{"formula": "NaLuSe2", "sg": "R-3m", "case": "(11-20) surface, 4.0 Å film", "xc": "r2SCAN+SOC", "surface energy γ [J/m^2]": 0.6}
{"formula": "orthorhombic Pd2B", "sg": "Pnnm, No. 58", "case": "(110) facet, 6.9 Å film", "xc": "vdW-DF", "remark": "doubtful: it includes the strain energy of another functional's geometry", "surface energy γ [J/m^2]": 1.3}
{"formula": "BaAgCuSb2", "sg": "P4/nmm", "case": "(100) surface, 4.7 Å film", "xc": "r²SCAN", "surface energy γ [J/m^2]": 0.6}
{"formula": "trigonal PdAg5Sn2", "sg": "P3m1, No. 156", "case": "(11-20) facet, 4.6 Å film", "xc": "PET-OMAD-S (machine-learned potential)", "surface energy γ [J/m^2]": 0.8}
{"formula": "Ca2CdSb2", "sg": "Cmc21", "case": "(010) surface, 8.6 Å film", "xc": "BEEF-vdW", "remark": "doubtful: it includes the strain energy of another functional's geometry", "surface energy γ [J/m^2]": 0.6}
{"formula": "orthorhombic In2GaAs3", "sg": "C222_1, No. 20", "case": "(110) facet, 17.0 Å film", "xc": "MACE-MPA-0 (machine-learned potential)", "surface energy γ [J/m^2]": 0.7}
{"formula": "hexagonal Sc3ZnAl3Ge2", "sg": "P-62m, No. 189", "case": "(10-10) facet, 17.6 Å film", "xc": "MACE-MPA-0 (machine-learned potential)", "surface energy γ [J/m^2]": 1.2}
{"formula": "Rb2Au2SeTe", "sg": "Amm2", "case": "(010) surface, 7.0 Å film", "xc": "HSEsol", "remark": "doubtful: it includes the strain energy of another functional's geometry", "surface energy γ [J/m^2]": 0.1}
{"formula": "orthorhombic TaIrSi", "sg": "Pnma, No. 62", "case": "(001) facet, 14.5 Å film", "xc": "PET-MAD-S 1.6 (machine-learned potential)", "surface energy γ [J/m^2]": 2.9}
{"formula": "Ba2CuZn", "sg": "P63/mmc", "case": "(10-10) surface, 11.6 Å film", "xc": "HISS", "remark": "doubtful: it includes the strain energy of another functional's geometry", "surface energy γ [J/m^2]": 0.5}
{"formula": "orthorhombic ordered Cd0.8Hg0.2S0.8Se0.2", "sg": "Imm2, No. 44", "case": "(100) facet, 8.3 Å film", "xc": "r2SCAN+SOC", "remark": "doubtful: it includes the strain energy of another functional's geometry", "surface energy γ [J/m^2]": 0.4}
{"formula": "tetragonal PdCrO4", "sg": "I4_1md, No. 109", "case": "(110) facet, 6.7 Å film", "xc": "HSE06", "remark": "doubtful: it includes the strain energy of another functional's geometry", "surface energy γ [J/m^2]": 1.0}
{"formula": "TaSn2", "sg": "I4/mcm", "case": "(101) surface, 10.8 Å film", "xc": "r²SCAN", "surface energy γ [J/m^2]": 1.1}
{"formula": "orthorhombic TiCoGe", "sg": "Pnma, No. 62", "case": "(100) facet, 12.3 Å film", "xc": "r2SCAN+rVV10", "surface energy γ [J/m^2]": 2.5}
{"formula": "CsCl-type neptunium monoarsenide", "case": "(110) facet, 14.6 Å film", "xc": "MS-PBEl", "remark": "doubtful: it includes the strain energy of another functional's geometry", "surface energy γ [J/m^2]": 0.9}
{"formula": "rhombohedral In5NAs3Sb", "sg": "R3m, No. 160", "case": "(11-20) facet, 8.4 Å film", "xc": "r2SCAN+SOC", "remark": "doubtful: it includes the strain energy of another functional's geometry", "surface energy γ [J/m^2]": 0.3}
{"formula": "Ti2Ni3Si4", "sg": "P-3m1", "case": "(11-20) surface, 7.6 Å film", "xc": "PET-OMat-S (machine-learned potential)", "surface energy γ [J/m^2]": 1.6}
{"formula": "tetragonal LaPd4In2", "sg": "I4/mmm, No. 139", "case": "(101) facet, 13.1 Å film", "xc": "PBEsol", "surface energy γ [J/m^2]": 1.2}
{"formula": "cubic Ta2WMn", "sg": "Fm-3m, No. 225", "case": "(110) facet, 6.6 Å film", "xc": "PET-OMat-S (machine-learned potential)", "surface energy γ [J/m^2]": 2.7}
{"formula": "tetragonal CoSn4", "sg": "I4_1/acd, No. 142", "case": "(001) facet, 11.5 Å film", "xc": "r2SCAN+rVV10", "surface energy γ [J/m^2]": 0.8}
{"formula": "orthorhombic Cu2AsSe2S", "sg": "Cmc2_1, No. 36", "case": "(010) facet, 11.0 Å film", "xc": "HSE06", "remark": "doubtful: it includes the strain energy of another functional's geometry", "surface energy γ [J/m^2]": 0.1}
{"formula": "trigonal CrMoCN", "sg": "P-3m1, No. 164", "case": "(11-20) facet, 4.1 Å film", "xc": "PET-OMat-S (machine-learned potential)", "surface energy γ [J/m^2]": 2.7}
{"formula": "tetragonal Zr2WGe2", "sg": "P4/mbm, No. 127", "case": "(100) facet, 10.2 Å film", "xc": "PBEsol", "surface energy γ [J/m^2]": 2.4}
{"formula": "tetragonal ordered Hf0.5Ti1.5CN", "sg": "P4mm, No. 99", "case": "(110) facet, 10.9 Å film", "xc": "HISS", "remark": "doubtful: it includes the strain energy of another functional's geometry", "surface energy γ [J/m^2]": 1.4}